Computed values

WC gives Cu4MgSn (P-6m2) (at 10 GPa) a N(E) within ~0.2 eV of EF of 0.152 states/eV per atom. PBEsol gives zincblende indium bismuthide (remark: doubtful) a N(E) within ~0.2 eV of EF of 0.101 states/eV per atom. WC predicts that Co4Pd3Ni (Amm2) (-3% biaxial strain in (001), no Poisson relaxation) has a N(E) within ~0.2 eV of EF of 0.924 states/eV per atom, a spin polarization near the Fermi level of -69.18 % and a maximum spin magnetic moment on a single atom of 1.778 Bohr magnetons. SCAN predicts that TiNbRu2 (Pmma) (+2% (001) biaxial strain) has a N(E) within ~0.2 eV of EF of 0.666 states/eV per atom. vdW-DF-cx gives MoTiTe4 (P4/mmm) (-0.75% biaxial strain in the (001) plane) a N(E) within ~0.2 eV of EF of 1.181 states/eV per atom, a spin polarization near the Fermi level of -3.44 % and a maximum spin magnetic moment on a single atom of 1.151 Bohr magnetons. WC gives NbMnSi (P-62m) (+3% (0001) biaxial strain) a N(E) within ~0.2 eV of EF of 0.864 states/eV per atom, a spin polarization near the Fermi level of 60.31 % and a maximum spin magnetic moment on a single atom of 0.640 Bohr magnetons. r2SCAN predicts that ScTaFeCo (P4mm) has a N(E) within ~0.2 eV of EF of 0.457 states/eV per atom, an average electron speed at the Fermi level of 3.866 10⁵ m/s, a spin polarization near the Fermi level of 62.10 % and a maximum spin magnetic moment on a single atom of 1.239 Bohr magnetons. PBEsol gives CoNi3Ge4 (Pm) a N(E) within ~0.2 eV of EF of 0.332 states/eV per atom. WC predicts that Mn5FeGe2 (Amm2) has a N(E) within ~0.2 eV of EF of 0.821 states/eV per atom, a spin polarization near the Fermi level of 24.52 % and a maximum spin magnetic moment on a single atom of 1.550 Bohr magnetons. LDA predicts that SnH2 (I4/mmm) has a N(E) within ~0.2 eV of EF of 0.230 states/eV per atom and an average electron speed at the Fermi level of 10.35 10⁵ m/s. PBEsol predicts that BeSnCTe (I212121) (at 3 GPa) (remark: doubtful) has a N(E) within ~0.2 eV of EF of 0.182 states/eV per atom. PBE predicts that TiMo (Cmmm) ([010] axis strained uniaxially by -2.4%) has a N(E) within ~0.2 eV of EF of 1.310 states/eV per atom, an average electron speed at the Fermi level of 4.201 10⁵ m/s, an E(ε) − E(0) of 4.404 meV per atom and a uniaxial tensile stress (negative in compression) of -3.303 GPa.